Calculated properties

Task: estimate the transition-state theory on optB88-vdW//r2SCAN+rVV10 result for bis(cyclopentadienyl)dihydridomolybdenum adsorbed on a full inhibitor layer of acetic acid (bound by AcOH + NH2* → C2H3O2* + NH3; 4.3 per nm²) on amorphous Si3N4 with 4.3 NH2 and 4.3 NH per nm² (1.16 nm² cell, gas at 10 Pa) (remark: not checked against measurements; one patch of a glass that a learned potential made; the slab has a lower form; with estimated vibrations).
Answer: log10 of the equilibrium fractional coverage by the intact molecule, ignoring reactions (250 °C) -4.0

Task: estimate the transition-state theory on rev-vdW-DF2//r2SCAN+rVV10 result for tricarbonyl(trimethylenemethane)ruthenium adsorbed on a full inhibitor layer of aniline (bound by aniline → aniline*; 3.3 per nm²), less one molecule per cell, on a-HfO2 surface covered with fluorine at 6.7 atoms/nm² (A = 1.19 nm² per cell) (remark: not checked against measurements; one patch of a glass that a learned potential made; the slab has a lower form; with estimated vibrations).
Answer: Arrhenius activation energy of molecular desorption (250 °C) 0.52 eV, log10 of the rate constant of molecular desorption in s⁻¹ (150 °C) 11.3 and log10 of the rate constant of molecular desorption in s⁻¹ (250 °C) 12.5